DFT results

(101) face of alpha-cristobalite SiO2 carrying 4.9 hydroxyls per square nanometre as single silanols, surface O atom (bonded to Si, and to Hf of the adsorbate; 0.4 Å below the adsorbate-free surface's top heavy atom) beside the adsorbed product of the step Hf-O-H* + GaMe3 → Hf-O-GaMe2* + CH4 (earlier: HfCl4 binds at O-H and loses Cl as HCl, then H2O replaces the grafted group's Cl with OH, releasing HCl (three times)), areal coverage of 0.61 per square nanometer by r²SCAN+rVV10 (remark: the product may have lower forms) => oxygen–silicon bond length 1.61 Å, O–Hf bond length to the adsorbate 1.94 Å